Calculated properties

Within r²SCAN+rVV10, CsAgBiBr6 (C2) is found to have a net magnetic moment μ of 0.0 μB per atom.

Tl5USe4 (C2/m) was studied in r²SCAN+rVV10, where its minimum uranium–selenium bond distance d_min equals 2.91 Å and its minimum thallium–selenium bond distance d_min equals 3.00 Å.

Within r²SCAN, HfRuB4 (Cmmm) is found to have a Hf 5d contribution to N(EF) in states per eV per Hf atom of 0.30, a Ru 4d contribution to N(EF) in states per eV per Ru atom of 0.59 and a B 2p contribution to N(EF) in states per eV per B atom of 0.11.

Within r²SCAN, Ni6RhPt5 (Immm) is found to have an unscreened plasma frequency of 6.02 eV, a r.m.s. Fermi speed of 4.16 ×10⁵ m/s, a ρ·λ of 6.96 ×10⁻¹⁶ Ω m², a ħω_p,min of 5.58 eV, a maximum plasma energy ħω_p of 6.35 eV and a ρλ product along the best axis of 6.54 ×10⁻¹⁶ Ω m².